Computed values

rev-vdW-DF2 gives Hf(CH3O)(MeCp)(CH3) adsorbed on Si-terminated HfSi(210) (axes b < c < a) a nearest surface Si distance from adsorbate Hf of 2.67 Å, a d<sub>min</sub>(Hf_ads-Hf_surf) of 3.30 Å, a nearest surface Hf distance from adsorbate H of 2.27 Å, a nearest surface Hf distance from adsorbate O of 2.14 Å, a maximum Hf-C bond length within the adsorbate of 2.57 Å and a longest carbon-carbon bond length in the adsorbate of 1.50 Å.